Simulation summary

At the MS1 level, YMnCuAs2 [I-4m2] (on the lattice of YMnCuP2) shows a N(E) within ~0.2 eV of E_F of 0.321 states/eV per atom, a spin polarisation near the Fermi level of -21.13 % and a largest local magnetic moment (spin contribution) of 1.796 μB.
According to DFT-LDA, 1T-tantalum disulfide [P-3m1, No. 164] has a N(E) within ~0.2 eV of E_F of 0.483 states/eV per atom and a mean Fermi speed of 5.503 10⁵ m/s.
According to DFT-LDA, the yttrium gallium aluminum nitride Y2GaAlN4 [C2/m, No. 12] (uniaxially strained by +0.5% along [010]) has a calculated electronic band gap of 0.99 eV.
According to HSE06 hybrid DFT, the nickel palladium tin antimonide Ni6Pd2Sn3Sb [Pmm2, No. 25] (uniaxially strained by +1% along [001]) has a calculated electronic band gap of 0.00 eV.